Relaxed structures from a DFT study of interstitial H in amorphous Ga-Sn-Zn oxide (Ga:Sn:Zn = 1:2:4)

They can include metastable forms and reference structures, such as a clean host or a free molecule. Learned potentials proposed many of the starting structures, and made any amorphous part.

A periodic cell (Ga10HO95Sn20Zn40, charge +1), relaxed in r2SCAN:
166
Lattice="12.7109 0 0 0 12.7109 0 0 0 12.7109" pbc="T T T"
Zn 5.737 5.283 0.205
O 9.578 0.593 0.324
Zn 1.097 2.516 0.283
O 1.982 11.39 0.308
O 12.277 3.689 0.422
O 4.347 7.802 0.441
Ga 3.369 9.434 0.433
Zn 11.487 0.49 0.482
O 1.321 6.158 0.467
O 11.519 11.173 0.475
O 7.09 12.257 0.611
Zn 5.869 1.272 0.688
Zn 3.733 3.319 0.717
Zn 3.137 6.303 0.954
Ga 2.626 0.228 1.091
O 0.463 0.873 1.202
O 5.65 3.452 1.189
O 8.585 4.429 1.308
O 9.83 8.382 1.291
Sn 0.333 10.184 1.403
O 11.307 6.201 1.455
O 1.864 8.931 1.528
Ga 10.092 10.214 1.47
Sn 5.729 11.067 1.542
O 4.502 0.028 1.642
O 6.498 6.451 1.615
Zn 8.276 7.209 1.58
Sn 0.281 5.039 1.74
O 2.063 3.72 1.794
O 6.837 9.321 1.822
Zn 8.492 0.215 1.937
O 4.21 9.825 2.235
Sn 5.277 7.938 2.324
O 7.104 1.519 2.464
Sn 7.217 3.515 2.484
Ga 9.922 4.98 2.562
O 11.583 9.626 2.667
O 9.15 11.241 2.721
O 2.403 0.971 2.805
O 3.796 6.529 2.794
O 1.095 11.311 2.888
Zn 11.077 7.783 2.993
O 11.459 4.077 3.052
Sn 0.442 0.551 3.246
O 11.149 0.653 3.264
O 9.393 6.604 3.3
Ga 2.393 2.855 3.438
Zn 2.537 9.945 3.404
O 0.754 5.892 3.541
Zn 7.689 9.965 3.507
Zn 4.08 0.369 3.642
O 6.246 11.517 3.554
O 8.962 3.587 3.732
Zn 10.571 2.383 3.92
O 4.181 2.321 3.991
O 0.675 2.498 4.029
O 6.408 4.248 4.188
O 5.818 8.477 4.219
Zn 6.734 0.557 4.281
Zn 10.068 12.025 4.312
Sn 2.559 6.458 4.41
O 3.538 11.426 4.543
Zn 0.031 4.239 4.616
O 2.703 4.39 4.564
O 8.631 0.64 4.68
O 2.911 8.478 4.703
Zn 5.179 10.312 4.871
O 8.616 9.386 5.038
Sn 4.628 3.992 5.053
Zn 9.37 7.551 5.107
O 11.309 8.02 5.136
O 0.76 0.098 5.198
Zn 8.112 4.459 5.256
Zn 6.013 7.083 5.52
O 4.407 5.98 5.652
O 7.92 6.267 5.738
Zn 11.71 9.827 5.882
O 10.723 1.942 5.993
O 0.972 10.05 5.954
O 6.43 1.438 6.102
Sn 2.243 11.731 6.099
O 10.894 11.702 6.051
O 1.447 6.828 6.163
O 12.05 4.74 6.318
Zn 12.162 6.703 6.252
Sn 8.524 1.611 6.4
O 6.21 10.431 6.533
Sn 12.204 0.653 6.683
Sn 2.262 8.637 6.678
Ga 7.876 9.348 6.716
O 3.411 0.534 6.863
O 8.763 3.529 6.856
O 4.477 3.553 6.944
Zn 10.718 3.581 7.185
O 3.383 10.377 7.151
O 6.639 7.982 7.273
O 9.277 7.978 7.325
O 0.602 2.173 7.423
Sn 4.904 1.722 7.607
Zn 3.851 5.67 7.667
Zn 5.127 9.119 7.734
O 1.023 12.199 7.735
O 8.487 0.249 7.797
Zn 0.624 4.029 7.775
Sn 7.988 6.506 7.765
O 3.713 7.693 7.835
Zn 6.913 11.743 7.797
O 6.474 5.308 8.027
O 11.312 10.051 8.034
O 8.364 10.389 8.166
Sn 9.963 11.58 8.211
Zn 2.038 1.234 8.276
O 11.788 6.925 8.304
O 11.216 0.427 8.412
O 1.903 5.188 8.541
O 1.385 8.824 8.56
Zn 0.42 10.519 8.583
O 5.507 0.027 8.669
Zn 3.888 11.526 8.732
Zn 10.52 8.445 8.752
Zn 0.926 6.901 8.889
O 6.368 2.423 8.989
O 11.597 4.047 9.03
O 3.502 2.104 9.132
O 9.051 5.806 9.263
Ga 10.846 5.737 9.38
O 4.327 5.056 9.54
O 4.627 9.81 9.521
Sn 6.123 4.267 9.623
Zn 3.089 8.475 9.711
Zn 11.823 0.162 10.218
Ga 6.461 0.844 10.169
O 2.843 12.253 10.182
O 10.092 11.635 10.331
Sn 2.624 4.944 10.543
O 2.087 6.881 10.548
O 0.14 11.176 10.487
O 6.899 11.518 10.535
O 10.304 8.511 10.715
O 8.187 1.043 10.771
Zn 3.583 1.261 10.865
Ga 5.71 10.197 10.937
O 1.26 3.572 10.995
Sn 11.926 3.741 11.14
O 11.657 5.906 11.081
O 6.628 8.576 11.201
Ga 1.859 11.115 11.184
O 9.92 3.782 11.297
Zn 11.238 10.202 11.317
O 11.679 1.654 11.363
O 6.791 4.752 11.377
O 2.437 9.351 11.434
O 5.394 1.389 11.538
Zn 9.569 2.008 11.629
Zn 8.507 8.616 11.589
Sn 8.505 11.994 11.698
H 6.119 8.071 11.86
Zn 8.607 4.921 11.992
Zn 1.242 7.759 12.088
O 3.799 4.909 12.291
O 8.898 6.772 12.329
Sn 10.868 7.284 12.454
O 12.331 8.715 12.505
O 9.034 10.291 12.524
O 4.797 10.559 12.482
O 2.861 1.692 12.657

A periodic cell (Ga10HO95Sn20Zn40, charge +1), relaxed in HSE06:
166
Lattice="12.7109 0 0 0 12.7109 0 0 0 12.7109" pbc="T T T"
Zn 5.748 5.269 0.205
O 9.576 0.585 0.301
Zn 1.091 2.52 0.308
O 1.966 11.41 0.311
O 12.29 3.714 0.422
Ga 3.365 9.446 0.441
Zn 11.484 0.485 0.484
O 1.324 6.177 0.49
O 4.334 7.82 0.456
O 11.523 11.169 0.478
O 7.081 12.25 0.611
Zn 5.869 1.264 0.681
Zn 3.728 3.328 0.706
Zn 3.141 6.307 0.969
Ga 2.625 0.24 1.081
O 0.452 0.883 1.215
O 5.654 3.447 1.199
O 8.565 4.45 1.328
O 9.813 8.382 1.272
Sn 0.325 10.197 1.408
O 11.313 6.212 1.455
O 1.853 8.961 1.528
Ga 10.092 10.206 1.464
Sn 5.716 11.075 1.546
O 4.496 0.03 1.637
O 6.481 6.476 1.601
Zn 8.288 7.16 1.583
Sn 0.28 5.055 1.741
O 2.061 3.727 1.796
O 6.812 9.346 1.831
Zn 8.493 0.203 1.911
O 4.204 9.835 2.236
Sn 5.272 7.953 2.318
O 7.124 1.523 2.461
Sn 7.218 3.506 2.485
Ga 9.921 4.97 2.573
O 11.578 9.612 2.645
O 9.16 11.24 2.717
O 2.396 0.973 2.792
O 3.797 6.549 2.805
O 1.067 11.317 2.893
O 11.465 4.085 3.05
Zn 11.079 7.774 2.983
Sn 0.449 0.555 3.251
O 11.167 0.661 3.268
O 9.399 6.597 3.297
Ga 2.391 2.858 3.434
Zn 2.529 9.944 3.404
O 0.772 5.887 3.536
Zn 7.689 9.987 3.497
Zn 4.058 0.358 3.635
O 6.231 11.534 3.553
O 8.962 3.588 3.727
Zn 10.576 2.383 3.931
O 4.166 2.319 3.998
O 0.683 2.494 4.029
O 6.398 4.214 4.182
O 5.794 8.468 4.211
Zn 6.765 0.562 4.276
Zn 10.086 12.04 4.307
Sn 2.566 6.459 4.413
O 3.521 11.42 4.549
Zn 0.045 4.244 4.612
O 2.712 4.397 4.555
O 8.653 0.655 4.685
O 2.897 8.47 4.709
Zn 5.178 10.312 4.866
Sn 4.62 3.985 5.048
O 8.582 9.368 5.034
Zn 9.362 7.553 5.108
O 11.303 8.013 5.142
O 0.769 0.102 5.201
Zn 8.097 4.446 5.258
Zn 6.01 7.082 5.517
O 4.408 5.963 5.653
O 7.921 6.253 5.75
Zn 11.72 9.823 5.886
O 10.732 1.927 6.004
O 0.981 10.048 5.959
O 10.909 11.7 6.05
O 6.454 1.4 6.123
Sn 2.243 11.726 6.103
O 1.456 6.835 6.16
O 12.053 4.735 6.318
Zn 12.17 6.7 6.258
Sn 8.539 1.599 6.405
O 6.204 10.422 6.535
Sn 12.212 0.642 6.681
Sn 2.268 8.64 6.676
Ga 7.867 9.341 6.717
O 8.769 3.507 6.842
O 3.428 0.518 6.855
O 4.51 3.524 6.924
Zn 10.727 3.569 7.183
O 3.375 10.375 7.152
O 6.637 7.973 7.273
O 9.258 7.978 7.333
O 0.591 2.17 7.418
Sn 4.917 1.707 7.604
Zn 3.838 5.68 7.673
Zn 5.13 9.115 7.747
O 1.03 12.199 7.724
O 8.515 0.249 7.792
Zn 0.615 4.029 7.791
Sn 7.983 6.507 7.764
O 3.707 7.699 7.83
Zn 6.926 11.759 7.759
O 11.308 10.052 8.039
O 6.478 5.321 8.062
O 8.374 10.404 8.14
Zn 2.05 1.247 8.233
Sn 9.971 11.575 8.214
O 11.788 6.924 8.315
O 11.231 0.404 8.403
O 1.901 5.194 8.552
O 1.392 8.827 8.55
Zn 0.419 10.522 8.581
O 5.526 0.025 8.663
Zn 3.897 11.528 8.731
Zn 10.512 8.443 8.752
Zn 0.931 6.911 8.886
O 6.358 2.426 8.995
O 11.598 4.049 9.046
O 3.519 2.077 9.113
O 9.064 5.809 9.236
Ga 10.85 5.737 9.388
O 4.311 5.024 9.541
O 4.631 9.81 9.53
Sn 6.106 4.258 9.622
Zn 3.082 8.492 9.714
Zn 11.826 0.162 10.213
Ga 6.459 0.841 10.166
O 2.848 12.236 10.189
O 10.086 11.638 10.325
O 0.142 11.176 10.488
Sn 2.619 4.968 10.55
O 2.087 6.891 10.553
O 6.895 11.518 10.553
O 10.299 8.505 10.722
O 8.185 1.031 10.76
Zn 3.583 1.248 10.856
Ga 5.705 10.202 10.95
O 1.255 3.612 10.993
O 11.646 5.907 11.092
Sn 11.93 3.753 11.151
O 6.62 8.586 11.229
Ga 1.853 11.119 11.194
O 9.935 3.776 11.311
Zn 11.231 10.2 11.317
O 11.691 1.665 11.355
O 6.787 4.726 11.366
O 2.432 9.36 11.447
O 5.393 1.383 11.531
Zn 9.591 1.989 11.577
Zn 8.506 8.613 11.613
Sn 8.501 11.993 11.693
H 6.104 8.086 11.88
Zn 8.606 4.913 11.978
Zn 1.239 7.77 12.1
O 3.794 4.923 12.29
O 8.911 6.758 12.329
Sn 10.865 7.287 12.457
O 12.319 8.711 12.51
O 9.04 10.305 12.518
O 4.792 10.565 12.491
O 2.855 1.7 12.649

A periodic cell (Ga10HO95Sn20Zn40, charge -1), relaxed in r2SCAN:
166
Lattice="12.7109 0 0 0 12.7109 0 0 0 12.7109" pbc="T T T"
Zn 1.312 2.659 0.214
O 9.559 0.382 0.323
Ga 3.337 9.345 0.335
O 1.92 11.338 0.261
Zn 11.511 0.471 0.378
O 12.226 3.567 0.449
O 4.248 7.66 0.382
O 11.487 11.113 0.442
O 1.257 6.081 0.492
O 6.943 12.287 0.57
H 8.042 2.529 0.754
Ga 2.491 0.224 1.016
Zn 3.114 5.949 0.976
O 0.466 0.847 1.196
Zn 5.788 1.189 1.177
O 9.791 8.282 1.338
O 5.615 3.076 1.434
O 1.791 8.829 1.35
Ga 10.057 10.127 1.44
Sn 0.315 10.153 1.351
O 8.522 4.817 1.481
O 11.262 6.132 1.474
O 6.453 6.609 1.506
Sn 5.66 10.986 1.512
Zn 8.299 7.045 1.62
O 4.404 12.597 1.646
O 1.94 3.754 1.802
Sn 0.226 4.946 1.752
O 6.76 9.323 1.818
Zn 8.447 0.09 1.922
O 4.103 9.727 2.167
Sn 5.186 7.916 2.337
Sn 7.378 3.354 2.377
O 11.58 9.581 2.633
O 7.178 1.332 2.737
Ga 9.976 5 2.664
O 9.128 11.14 2.723
O 2.389 0.929 2.763
O 3.761 6.468 2.764
O 1.107 11.238 2.856
O 11.474 4.019 3.104
Zn 11.083 7.769 3.062
Sn 0.441 0.509 3.228
O 11.148 0.579 3.325
Ga 2.392 2.818 3.337
Zn 2.517 9.905 3.415
O 9.497 6.587 3.491
Zn 7.642 9.888 3.492
Zn 4.023 0.292 3.635
O 0.696 5.857 3.567
O 6.176 11.412 3.567
O 9.022 3.478 3.702
O 4.117 2.208 4.043
Zn 10.631 2.332 3.967
O 0.699 2.43 4.061
O 6.452 4.134 4.06
O 5.763 8.484 4.222
Zn 10.063 11.924 4.313
Zn 6.727 0.37 4.405
Sn 2.516 6.384 4.373
O 2.731 4.345 4.489
O 3.524 11.352 4.549
Zn 0.072 4.177 4.651
O 2.871 8.394 4.66
O 8.595 0.339 4.921
Sn 4.665 3.939 4.925
O 8.555 9.306 5.038
Zn 5.197 10.314 4.991
O 0.783 0.017 5.181
Zn 8.072 4.327 5.201
Zn 9.383 7.491 5.241
O 11.337 7.983 5.214
Zn 6.054 7.039 5.428
O 4.467 5.926 5.573
O 7.824 6.106 5.791
Zn 11.73 9.758 5.933
O 0.981 9.952 5.903
O 10.713 1.859 6.011
O 6.398 1.339 6.117
O 1.438 6.728 6.144
Sn 2.228 11.611 6.1
O 10.917 11.617 6.066
O 11.992 4.643 6.332
Zn 12.155 6.601 6.29
Sn 8.455 1.467 6.516
Sn 12.208 0.583 6.654
Sn 2.245 8.52 6.656
Ga 7.805 9.339 6.703
O 6.213 10.485 6.682
O 8.698 3.413 6.813
O 4.545 3.514 6.825
O 3.499 0.278 6.992
O 3.375 10.239 7.12
Zn 10.628 3.503 7.181
O 6.581 7.95 7.207
O 9.195 7.853 7.298
O 0.637 2.053 7.429
Sn 4.905 1.689 7.526
Zn 4.24 5.695 7.617
Zn 5.081 9.07 7.734
O 1.001 12.082 7.706
Sn 7.861 6.433 7.798
O 3.698 7.609 7.839
Zn 0.48 3.871 7.864
O 8.456 0.174 7.989
O 11.306 9.954 8.044
O 8.456 10.239 8.173
Sn 9.983 11.509 8.185
Zn 2.026 1.054 8.318
O 6.236 5.465 8.296
O 11.647 6.838 8.318
Zn 6.941 11.53 8.339
O 11.227 0.351 8.386
O 1.338 8.75 8.512
Zn 0.397 10.441 8.608
O 6.504 2.588 8.709
O 1.509 5.164 8.682
Zn 10.406 8.378 8.732
Zn 3.937 11.532 8.711
O 5.55 0.13 8.851
O 3.481 2.102 8.986
Zn 0.751 6.918 8.983
O 11.387 3.886 9.065
O 8.939 5.691 9.257
O 4.059 4.897 9.436
Ga 10.739 5.619 9.389
O 4.598 9.786 9.501
Zn 3.028 8.415 9.685
Sn 5.853 4.177 9.765
Ga 6.47 1.265 10.045
O 2.796 12.307 10.095
Zn 11.738 0.115 10.215
O 10.049 11.577 10.315
O 6.994 11.143 10.445
Sn 2.378 4.926 10.514
O 0.114 11.137 10.467
O 1.986 6.905 10.585
O 10.253 8.469 10.686
Zn 3.472 1.436 10.763
O 8.005 1.006 10.909
Ga 5.753 9.878 10.937
O 1.098 3.461 10.981
O 5.368 2.408 11.067
O 11.514 5.764 11.098
O 6.587 8.259 11.127
Ga 1.857 11.136 11.129
Sn 11.731 3.563 11.211
O 2.424 9.37 11.343
Zn 11.221 10.129 11.292
O 11.674 1.535 11.39
O 9.714 3.644 11.453
O 6.495 4.979 11.508
Zn 8.425 8.575 11.486
Sn 8.437 11.895 11.647
O 3.568 4.834 12.148
Zn 8.431 4.908 12.055
Zn 9.03 2.084 12.207
Zn 1.231 7.72 12.212
O 8.844 6.748 12.266
Zn 5.933 6.839 12.28
O 4.808 10.429 12.429
O 2.873 1.542 12.528
Zn 5.034 3.758 12.538
Sn 10.804 7.204 12.453
O 12.249 8.64 12.466
O 8.949 10.21 12.542

A periodic cell (Ga10HO95Sn20Zn40, charge -1), relaxed in HSE06:
166
Lattice="12.7109 0 0 0 12.7109 0 0 0 12.7109" pbc="T T T"
Zn 1.31 2.681 0.21
O 9.559 0.372 0.299
Ga 3.339 9.341 0.344
O 1.894 11.354 0.265
Zn 11.516 0.474 0.37
O 12.226 3.592 0.447
O 4.246 7.664 0.399
O 11.495 11.11 0.439
O 1.257 6.103 0.528
O 6.937 12.273 0.573
H 8.045 2.518 0.762
Ga 2.467 0.238 1.01
Zn 3.115 5.956 0.983
O 0.457 0.852 1.214
Zn 5.795 1.185 1.188
O 9.79 8.29 1.32
O 5.642 3.079 1.419
O 1.785 8.862 1.359
Ga 10.065 10.128 1.433
Sn 0.314 10.171 1.356
O 8.516 4.8 1.488
O 11.261 6.14 1.477
O 6.452 6.635 1.513
Sn 5.646 10.992 1.515
Zn 8.309 7.031 1.634
O 4.398 12.599 1.642
O 1.921 3.759 1.81
Sn 0.222 4.955 1.757
O 6.74 9.342 1.832
Zn 8.445 0.08 1.895
O 4.103 9.729 2.168
Sn 5.184 7.927 2.342
Sn 7.38 3.349 2.383
O 11.582 9.576 2.614
O 7.194 1.337 2.733
Ga 9.971 4.995 2.666
O 9.14 11.143 2.718
O 2.379 0.934 2.755
O 3.762 6.486 2.776
O 1.087 11.246 2.863
Zn 11.084 7.763 3.044
O 11.475 4.032 3.106
Sn 0.445 0.515 3.236
O 11.164 0.59 3.333
Ga 2.386 2.822 3.336
Zn 2.511 9.902 3.411
O 9.485 6.589 3.472
Zn 7.644 9.92 3.486
Zn 3.998 0.283 3.625
O 0.71 5.853 3.568
O 6.16 11.429 3.57
O 9.02 3.484 3.698
O 4.107 2.214 4.03
Zn 10.635 2.338 3.978
O 0.702 2.428 4.065
O 6.44 4.103 4.063
O 5.737 8.475 4.222
Zn 10.079 11.943 4.311
Zn 6.755 0.378 4.4
Sn 2.519 6.385 4.376
O 2.739 4.353 4.482
Zn 0.082 4.183 4.649
O 3.509 11.347 4.557
O 2.852 8.387 4.667
O 8.613 0.351 4.926
Sn 4.656 3.929 4.923
O 8.52 9.293 5.036
Zn 5.197 10.315 4.991
O 0.788 0.018 5.186
Zn 8.056 4.31 5.207
Zn 9.371 7.497 5.231
O 11.325 7.975 5.212
Zn 6.05 7.034 5.426
O 4.471 5.906 5.576
O 7.825 6.093 5.797
Zn 11.737 9.75 5.935
O 0.987 9.953 5.918
O 10.722 1.845 6.019
O 6.417 1.313 6.137
O 1.443 6.737 6.142
Sn 2.228 11.607 6.103
O 10.927 11.616 6.069
O 11.987 4.64 6.331
Zn 12.159 6.6 6.294
Sn 8.463 1.452 6.523
Sn 12.213 0.578 6.651
Sn 2.248 8.522 6.656
Ga 7.798 9.329 6.707
O 6.207 10.469 6.695
O 8.703 3.384 6.803
O 4.562 3.48 6.806
O 3.509 0.28 6.971
O 3.368 10.241 7.121
Zn 10.632 3.489 7.186
O 6.579 7.937 7.209
O 9.177 7.852 7.302
O 0.619 2.061 7.415
Sn 4.92 1.673 7.523
Zn 4.246 5.705 7.622
Zn 5.081 9.063 7.746
O 1.016 12.092 7.698
Sn 7.855 6.429 7.79
O 3.693 7.615 7.83
Zn 0.467 3.884 7.872
O 8.483 0.172 7.987
O 11.308 9.954 8.046
O 8.473 10.25 8.149
Sn 9.998 11.504 8.18
Zn 2.042 1.09 8.252
O 6.239 5.466 8.309
O 11.648 6.836 8.328
Zn 6.958 11.531 8.338
O 11.244 0.33 8.377
O 1.346 8.751 8.505
Zn 0.401 10.447 8.601
O 6.497 2.595 8.714
O 1.518 5.162 8.689
Zn 10.402 8.376 8.727
Zn 3.937 11.528 8.714
O 5.563 0.129 8.848
O 3.502 2.077 8.973
Zn 0.759 6.918 8.977
O 11.388 3.89 9.076
O 8.947 5.69 9.223
O 4.056 4.883 9.436
Ga 10.739 5.62 9.396
O 4.601 9.778 9.512
Zn 3.02 8.426 9.69
Sn 5.843 4.173 9.759
Ga 6.463 1.272 10.042
O 2.816 12.279 10.115
Zn 11.734 0.119 10.212
O 10.047 11.579 10.306
O 7.003 11.129 10.448
Sn 2.382 4.939 10.515
O 0.12 11.136 10.463
O 1.984 6.904 10.591
O 10.25 8.462 10.688
Zn 3.471 1.404 10.754
O 7.986 0.991 10.91
Ga 5.753 9.88 10.946
O 1.087 3.504 10.987
O 5.359 2.406 11.056
O 11.495 5.764 11.109
O 6.589 8.268 11.144
Ga 1.852 11.132 11.141
Sn 11.729 3.572 11.219
Zn 11.224 10.123 11.289
O 11.697 1.547 11.386
O 2.421 9.37 11.362
O 9.72 3.639 11.45
O 6.492 4.969 11.489
Zn 8.43 8.574 11.503
Sn 8.441 11.89 11.635
O 3.561 4.834 12.148
Zn 8.431 4.903 12.057
Zn 9.024 2.076 12.19
Zn 1.224 7.724 12.22
O 8.853 6.74 12.275
Zn 5.939 6.848 12.29
O 4.808 10.423 12.439
O 2.848 1.541 12.514
Zn 5.038 3.757 12.525
Sn 10.801 7.206 12.456
O 12.238 8.63 12.467
O 8.957 10.223 12.537

A periodic cell (Ga10HO95Sn20Zn40, charge -1), relaxed in r2SCAN:
166
Lattice="12.7109 0 0 0 12.7109 0 0 0 12.7109" pbc="T T T"
Zn 1.848 3.255 0.04
O 9.544 0.493 0.187
O 1.787 11.4 0.219
Zn 11.454 0.474 0.302
H 6.692 0.188 0.365
O 12.567 3.598 0.353
O 4.358 7.599 0.434
Ga 3.412 9.256 0.412
Zn 4.872 1.408 0.483
O 1.345 6.13 0.455
O 11.49 11.108 0.475
O 7.15 12.072 0.609
Ga 2.033 0.333 0.994
Zn 3.179 5.93 0.981
O 5.749 3.033 1.185
O 9.866 8.339 1.188
O 0.253 0.85 1.279
O 11.206 6.001 1.26
Sn 0.339 10.126 1.35
O 8.557 4.388 1.35
O 1.895 8.918 1.485
Ga 10.13 10.111 1.496
O 6.613 6.617 1.604
Sn 5.657 11.011 1.646
Sn 0.238 5.052 1.748
Zn 8.431 7.188 1.688
O 4.561 12.672 1.723
Zn 8.701 0.126 1.892
O 2.043 3.988 1.887
O 6.805 9.344 1.852
O 4.186 9.701 2.257
Sn 5.277 7.894 2.427
Sn 7.268 3.309 2.465
Ga 9.974 4.925 2.564
O 11.65 9.476 2.636
O 2.298 0.97 2.708
O 7.498 1.355 2.716
O 3.822 6.469 2.798
O 9.16 11.135 2.751
O 1.062 11.293 2.848
O 11.59 4.202 3.06
Zn 11.588 7.613 3.215
Sn 0.298 0.518 3.29
Ga 2.305 2.897 3.349
O 0.605 6.443 3.281
O 9.604 6.605 3.322
O 10.981 0.524 3.392
Zn 2.519 9.964 3.395
Zn 7.642 9.875 3.547
Zn 3.96 0.392 3.561
O 9.024 3.574 3.729
O 6.28 11.43 3.654
O 4.023 2.332 3.963
O 0.677 2.392 4.028
O 6.392 4.046 4.159
Zn 9.938 1.941 4.305
Sn 2.389 6.492 4.27
O 5.854 8.513 4.296
Zn 6.856 0.439 4.361
Zn 9.924 11.87 4.439
O 2.59 4.476 4.508
O 2.909 8.453 4.645
O 3.535 11.451 4.559
Zn 12.22 3.642 4.807
Sn 4.531 3.989 4.98
Zn 9.419 7.571 5.067
O 8.656 9.438 5.079
Zn 5.206 10.417 5.07
O 0.776 0.028 5.206
O 8.632 0.7 5.204
Zn 8.089 4.411 5.212
O 11.367 8.002 5.227
Zn 6.032 7.049 5.53
O 4.479 5.928 5.622
O 7.94 6.237 5.662
O 11.147 2.116 5.876
O 1 9.989 5.921
O 6.09 1.255 6.037
Zn 11.75 9.781 5.96
O 1.429 6.81 6.103
Sn 2.234 11.658 6.123
O 10.891 11.664 6.097
Zn 12.166 6.598 6.275
O 11.992 4.68 6.388
Sn 2.3 8.568 6.633
Sn 12.28 0.664 6.697
Ga 7.868 9.385 6.741
O 6.24 10.494 6.749
O 8.797 3.412 6.754
Sn 7.868 1.666 6.914
O 4.249 3.476 6.855
O 3.399 0.31 7.136
O 3.423 10.283 7.096
Zn 10.66 3.449 7.293
O 9.322 7.922 7.265
O 6.684 7.973 7.251
O 0.73 2.072 7.553
Zn 3.903 5.608 7.558
Sn 4.781 1.718 7.662
Sn 8.032 6.479 7.693
O 0.959 12.089 7.735
Zn 0.605 3.934 7.761
O 3.742 7.635 7.789
Zn 5.151 9.053 7.775
O 6.488 5.329 7.94
O 8.405 0.166 8.039
O 11.328 9.999 8.015
Sn 9.99 11.577 8.093
O 8.494 10.273 8.223
O 6.58 2.544 8.325
O 11.778 6.865 8.318
O 11.178 0.474 8.356
O 1.897 5.162 8.395
Zn 6.932 11.571 8.435
Zn 2.004 1.029 8.517
O 1.413 8.758 8.521
Zn 0.419 10.411 8.586
Zn 10.5 8.41 8.73
Zn 3.974 11.509 8.698
O 5.489 0.151 8.934
Zn 0.913 6.849 8.862
O 11.538 3.926 9.06
O 3.463 2.128 9.239
O 9.05 5.653 9.161
O 4.393 5.055 9.416
Ga 10.844 5.647 9.366
Sn 6.223 4.241 9.526
O 4.607 9.765 9.547
Zn 3.102 8.387 9.672
Zn 11.823 0.102 10.138
O 2.721 12.207 10.077
O 10.123 11.604 10.244
Sn 2.65 4.834 10.305
O 2.112 6.793 10.468
O 0.107 11.104 10.453
O 6.951 11.181 10.485
Ga 6.058 0.945 10.685
O 10.307 8.46 10.674
O 5.83 2.817 10.837
O 1.22 3.524 10.772
O 7.912 0.938 10.861
Zn 3.582 1.098 10.87
O 11.641 5.817 11.049
Ga 5.742 9.902 11.007
Ga 1.833 11.014 11.135
Sn 11.897 3.644 11.198
O 6.654 8.341 11.173
O 11.528 1.582 11.266
Zn 11.23 10.13 11.322
O 9.846 3.732 11.41
O 6.638 5.226 11.383
O 2.463 9.279 11.417
Zn 9.39 1.957 11.524
Zn 8.492 8.582 11.536
Sn 8.544 11.862 11.529
Zn 1.262 7.645 12.043
Zn 8.488 4.888 12.081
O 3.497 4.569 12.167
Zn 5.348 4.036 12.33
O 8.884 6.731 12.288
Zn 6.133 6.919 12.35
Sn 10.853 7.225 12.405
O 12.358 8.649 12.437
O 9.063 10.244 12.488
O 4.812 10.428 12.523
O 2.881 1.57 12.625
